Computed values

Sn4S5Se2Te in Cm, P on the Se site (P_Se), 1/4 substitution; r²SCAN+rVV10 (remark: doubtful: it includes the strain energy of another functional's geometry); substitutional energy: 1.80 eV
LiAsF6 in R-3, Sn substituting for As, 1 in 4; r2SCAN (remark: doubtful: two programs disagree under PBEsol); substitutional energy: 1.90 eV